Simulation summary

loss of one H atom from adsorbed SiH3F to the Ir(211) surface, leaving SiH2F* and H*
functional: rev-vdW-DF2
remark: not checked against measurements; a pose with a barely broken bond is lower
ΔE_rxn (species adsorbed separately): -1.86 eV

H-covered Si(111) with one adatom bound to each topmost Si, etch step (*Si)GeH2(OH) → *SiH + GeH(OH)(g) (GeH(OH) leaving), 1.15 nm² cell
functional: HSE06-D3(BJ)//r2SCAN+rVV10
remark: r2SCAN+rVV10 missed its lab check on desorption
ΔE_rxn (to separated products): 1.60 eV
desorption energy E_des of the volatile product: 0.49 eV

the reaction Al(hfac)(CH3)2* → Al(CH3)2* + hfac* on Ru(0001), hfac: hexafluoroacetylacetonate
functional: r2SCAN+rVV10//rev-vdW-DF2
remark: this method puts whole depositions too far uphill
ΔE_rxn (species adsorbed separately): 0.86 eV

scission of surface-bound CH3CH into surface-bound CH3 and CH on the Al/Ir termination of IrAl(110)
functional: rev-vdW-DF2
remark: not checked against measurements
ΔE_rxn (species adsorbed separately): 0.35 eV

adsorbate-free In0.5Ga0.5As(110), etch step *InCl2 + Cl2(g) → *InCl2-Cl + Cl (on 1 As and 1 In) (Cl2 splitting its Cl-Cl bond; once the site has reacted with 2 Cl2), 1.46 nm² cell
functional: rev-vdW-DF2//r2SCAN+rVV10
remark: not checked against measurements; a surface atom is also pulled from its site; the alloy is an ordered stand-in; the reacting atom has left the lattice
reaction energy from the separated reactants to the product: -1.82 eV

amorphous HfO2 surface with an OH density of 6.7 nm⁻², reaction [C2H5O]* + HfI4 → I* + [C2H5O]HfI3 at a full inhibitor layer of ethanol (bound by EtOH + OH* → C2H5O* + H2O; 5.9 per nm²), less one molecule per cell,, 1.19 nm² cell
functional: r2SCAN+rVV10
remark: not checked against measurements; in the adsorbed product the ligand only bridges to the surface; one patch of a glass that a learned potential made
reaction energy from the separated reactants to the adsorbed products: -1.37 eV

β-Si3N4(0001) with 6.0 NH2 and 6.0 NH per nm², reaction N-SiH(NMe2)2* + NH2 → N-Si(NMe2)2* + NH3 (hydrogen abstraction by a radical; following N-H* + SiH(NMe2)3 → N-SiH(NMe2)2* + HNMe2; the grafted Si is bonded to one NH of the surface), 1.50 nm² cell
functional: HSE06-D3(BJ)//r2SCAN+rVV10
remark: not checked against measurements
reaction energy from separated reactants to separated products: -0.75 eV
overall reaction energy at the most favourable site found (isolated reactants → isolated products): -0.80 eV
energy of reaction with all products still adsorbed, relative to the isolated reactants: -1.05 eV
desorption energy of the gaseous byproduct: 0.29 eV

bare TiN(100), reaction EtOH → C2H5O* + H* (by C-H scission, with the H going to the surface's N; EtOH = ethanol), 1.16 nm² cell
functional: rev-vdW-DF2//r2SCAN+rVV10
remark: not checked against measurements
reaction energy from the separated reactants to the adsorbed products: 0.35 eV

W (110), bare, reaction SiH2(NEt2)2 → SiH2(NEt2)* + NEt2* (SiH2(NEt2)2 = bis(diethylamino)silane), 1.13 nm² cell
functional: RPBE//r2SCAN+rVV10
remark: not checked against measurements
reaction energy from the separated reactants to the adsorbed products: -1.25 eV

bare C54-phase TiSi2(001), reaction HfCpCl3 → Hf(C5H5)Cl2* + Cl* (HfCpCl3 = trichloro(cyclopentadienyl)hafnium), 1.57 nm² cell
functional: RPBE//r2SCAN+rVV10
remark: not checked against measurements; other bonds change too; the slab has a lower form
reaction energy from the separated reactants to the adsorbed products: -1.35 eV

amorphous Al2O3 surface with an OH density of 7.2 nm⁻², reaction OH* + MeSH → SMe* + H2O (MeSH = methanethiol), 1.11 nm² cell
functional: r2SCAN+rVV10
remark: not checked against measurements; one patch of a glass that a learned potential made; the gaseous product is hardly bound there; the product isn't quite the equation's; the slab has a lower form
reaction energy from the separated reactants to the adsorbed products: 0.17 eV

HCl_ads → Cl_ads + H_ads on NiSi(111), Ni/Si-terminated
functional: r2SCAN+rVV10//rev-vdW-DF2
remark: not checked against measurements
ΔE_rxn (species adsorbed separately): -2.16 eV

the reaction Mo(CH2CHCH2)(CO)2* → Mo(CH2CHCH2)(CO)* + CO* on Mo(321)
functional: RPBE//rev-vdW-DF2
remark: this method puts whole depositions too far uphill
ΔE_rxn (species adsorbed separately): -0.06 eV

CH2OH* dissociation to CH2* + OH* on Al3Ta(110)-Al
functional: r2SCAN+rVV10//rev-vdW-DF2
remark: not checked against measurements
ΔE_rxn (species adsorbed separately): -1.40 eV

amorphous SiO2 surface with an OH density of 4.1 nm⁻², reaction [C6H4N3]* + Ru(tmm)(CO)3 → [C6H4N3]Ru(tmm)(CO)2* + CO (Ru(tmm)(CO)3 = tricarbonyl(trimethylenemethane)ruthenium) at a full inhibitor layer of benzotriazole (bound by benzotriazole + OH* → C6H4N3* + H2O; 2.1 per nm²), less one molecule per cell,, 1.45 nm² cell
functional: r2SCAN+rVV10
remark: not checked against measurements; one patch of a glass that a learned potential made; the reference layer relaxed to a lower form; the slab has a lower form
reaction energy from the separated reactants to the adsorbed products: 0.75 eV
reaction energy from the separated reactants to the separated products: 0.93 eV

Au(111) with 3.4×10¹⁴ F/cm² on its terrace, etch step *AuF2 + *F → AuF3(g) (the Au is an adatom, and takes F from the terrace), 1.16 nm² cell
functional: r2SCAN+rVV10
remark: not checked against measurements
reaction energy including product desorption: 3.47 eV
surface reaction energy before product desorption: 0.64 eV
desorption energy of the product molecule: 2.82 eV

scission of CH3C(CH2)NCHC* into CH2C(CH2)NCHC* and H* on the (100) face of the δ phase of Ni2Si terminated by Ni (axes b < a < c)
functional: r2SCAN+rVV10//rev-vdW-DF2
remark: not checked against measurements; the surface itself rearranges
ΔE_rxn (species adsorbed separately): 0.26 eV

loss of one F atom from adsorbed CF2O to the Rh(211) surface, leaving CFO* and F*
functional: optB88-vdW//rev-vdW-DF2
remark: not checked against measurements
ΔE_rxn (species adsorbed separately): -1.04 eV

Cu (111), bare, reaction ethanedithiol → C2H5S2* + H* (by S-H scission; ethanedithiol = 1,2-ethanedithiol), 0.88 nm² cell
functional: r2SCAN+rVV10
remark: not checked against measurements
reaction energy before product desorption, relative to the separated reactants, with the surface annealed: -2.18 eV

hydroxylated rutile SnO2(110) with 4.7 on-top OH and 4.7 bridging OH per square nanometre, reaction O-H* + O-GaMe2* → (O)2GaMe* + CH4 (later ligand exchange; following O-H* + GaMe3 → O-GaMe2* + CH4; the grafted Ga is bonded to one O and one OH of the surface), 1.29 nm² cell
functional: r2SCAN+rVV10
remark: not checked against measurements; other bonds change too; sensitive to the slab's thickness
ΔE_rxn (separated products): 0.69 eV
ΔE_rxn (adsorbed products, before desorption): 0.67 eV
desorption energy E_des (gaseous product): 0.02 eV

elementary step Al(CH3)2Cl* + ScBr3* → Al(CH3)2BrCl* + ScBr2* on Al/Sc-terminated Al3Sc(111)
functional: rev-vdW-DF2
remark: this method puts whole depositions too far uphill
ΔE_rxn (species adsorbed separately): 1.08 eV

amorphous ZrSiO4, reaction Zr-O + H2O → Zr-OH + H-O of one molecule with one Zr-O bond, at one 2.09 Å bond picked for a low transition state, with the attacked Zr bonded to 5 O, and the leaving O to 3 Zr at angles of 98° and 149° to the bond
functional: r2SCAN+rVV10
remark: this method missed its lab check on reaction energies; a learned potential made the glass; other bonds change too; the search is unsure in glasses with a metal; the attacked bond doesn't fully break
ΔE_r with respect to the isolated gas molecule and the empty glass host (exothermic if < 0): -1.35 eV

the reaction OH* → H* + O* on Mo/N-terminated β-Mo2N(001)
functional: rev-vdW-DF2
remark: not checked against measurements
ΔE_rxn (species adsorbed separately): -0.36 eV

loss of one H atom from adsorbed CH3CH2CH2CH3 to the Co(0001) surface, leaving CH3CH2CH2CH2* and H*
functional: optB88-vdW//rev-vdW-DF2
remark: not checked against measurements
ΔE_rxn (species adsorbed separately): 0.18 eV

dissociation of adsorbed SiIN(CH3)2 into SiN(CH3)2* and I* on Si-terminated t-WSi2(112) (tetragonal)
functional: optB88-vdW//rev-vdW-DF2
remark: not checked against measurements
ΔE_rxn (species adsorbed separately): -0.15 eV